Calculated properties

crystal & symmetry & case & method & remark & result \\
\hline
calcium-ferrite-type CaGa2O4 & Pnma & - & the Bethe-Salpeter equation (on r²SCAN's bands) & - & binding energy of the lowest singlet exciton by the Bethe-Salpeter equation 0.274 eV; height of the lowest singlet exciton above the lowest triplet 36.7 meV; best-polarised oscillator strength of the first bright exciton 1.5 per nm³; total oscillator strength of the first bright exciton 0.49 per nm³; separation of the lowest singlet from the first that isn't dark 0.000 meV; height of the first bright exciton above the lowest singlet 0.000 meV \\
cubic K2Sn2O3 & - & temperature: 900, bands: hse06, carriers: electrons, doping: 19 & r²SCAN's bands fitted to HSE06's (without spin-orbit coupling) & - & band gap of the bands used, in HSE06 1.75 eV \\
Sc2TeSe2 & Immm, #71 & - & DFT (r2SCAN) & - & volume 27.0 Å³ per atom \\
SmZn2 & Imma, #74 & - & linear response in r²SCAN & - & electron-phonon coupling λ 0.70 \\
Y2CuS & Cmcm, #63 & - & DFT (r2SCAN) & - & shear modulus 39 GPa; Young's modulus 102 GPa \\
Ce2Ni3ZnSi4 & P-4m2, #115 & - & DFT (r2SCAN) & - & largest atomic moment 0.62 μB; magnetisation 0.00 T; size of the spin polarisation at Fermi level 0.00 %; lead of parallel spins over the best other order -6 meV per magnetic atom \\
Na2W2O7 & P-1, #2 & - & DD-RSH-CAM with spin-orbit coupling & - & calculated band gap 6.61 eV \\
Ca2Zn3Al6 & P-62m, #189 & - & DFT (r2SCAN) & - & volume 19.6 Å³ per atom \\
Sc3Rh4Zn & R-3m, #166 & (11-20) face & DFT (r2SCAN) & - & work function 4.10 eV \\
ZnBe3Te4 & I-42m, #121 & temperature: 600, bands: hse06, carriers: electrons, doping: 19 & derived from AMSET without the carriers' screening of phonons (r²SCAN's bands fitted to HSE06's, with spin-orbit coupling), and from the phonons' Boltzmann equation (r²SCAN+rVV10) & - & peak figure of merit with electrons at 600 K for the lattice scaled from 300 K 0.163 \\
Sc2Ti2O7 & C2/m, #12 & gap: HSE06, wavelength: 589, thickness: 500 & r²SCAN with independent particles and HSE06's gap, at 589 nm & - & refractive index at 589 nm, if that lies below the direct gap 2.03; birefringence at 589 nm, if that lies below the direct gap 0.073 \\
Bi2NiTcO6 & C2/c, #15 & - & r²SCAN+U & without scattering by spins & lattice thermal conductivity along a at 300 K by the Boltzmann equation in r2SCAN+U 2.11 W/(m K); lattice thermal conductivity along b at 300 K by the Boltzmann equation in r2SCAN+U 2.41 W/(m K); lattice thermal conductivity along c at 300 K by the Boltzmann equation in r2SCAN+U 2.13 W/(m K); lattice thermal conductivity in its best direction at 300 K by the Boltzmann equation in r2SCAN+U 2.41 W/(m K); mean lattice thermal conductivity with one isotope of each element at 300 K by the Boltzmann equation in r2SCAN+U 2.26 W/(m K) \\
Zr6MnZn5 & Immm & (012) surface, no spin & DFT (r2SCAN) & - & work function 3.62 eV \\
Ca2As & R-3m, #166 & - & rev-vdW-DF2 & - & density 2.44 g/cm³; energy above competing phases 171 meV/atom; states at Fermi level 0.93 per eV per atom \\
ordered Mg0.2Hg0.8Te & I-4m2, #119 & - & r²SCAN+rVV10 & - & shear modulus 13 GPa; Young's modulus 36 GPa \\
Ni2Ru & Immm, #71 & (001) face & DFT (r2SCAN) & - & work function 4.82 eV \\
Sc2Pd3Ga & P-3m1 & - & DFT (r2SCAN) & - & volume 16.6 Å³ per atom \\
FeSbSe & P21/c & - & strained cells' levels (r²SCAN, without spin-orbit coupling) & - & electrons' deformation potential 2.0 eV \\
ZnGeAsP & I212121, #24 & - & BSE on r²SCAN & - & linear dichroism of the P K edge 0.12 Mb; depth of the P K edge's first peak under the conduction band by the Bethe-Salpeter equation 0.2 eV \\
Li4CaZn2 & Cmmm & - & DFT (r2SCAN) & - & density 2.27 g/cm³; energy above competing phases 30 meV/atom; cohesive energy 1.73 eV/atom; states at Fermi level 0.43 per eV per atom \\
Hf2Pd3P3 & Pnma, #62 & (101) face & DFT (PBEsol) & - & work function 4.66 eV \\
TiTaC2 & R-3m, #166 & (10-14) face & DFT (r2SCAN) & - & surface energy 1.70 J/m² \\
Y3IrO6 & R-3, #148 & (11-23) face & DFT (r2SCAN) & may be polar & surface energy 1.48 J/m² \\
SrErAl3SiO3N4 & P63mc, #186 & - & r²SCANh & - & formation energy -2.36 eV per atom \\